| Compound | System | Functional | Distance between the central Si and the leaving Si [angstrom] |
|---|---|---|---|
| second intermediate in the aqueous cleavage of the Si-Si bond of Si(OH)-Si under the dimer of a nine-atom cage cut from Si(100) and capped with H (a cluster model of silicon) by OH⁻ | 3 further explicit waters, etchant at 1 mol/L, associative path; at this point: with the bond broken and a new group on the center | B3LYP-D4/C-PCM | 4.066 |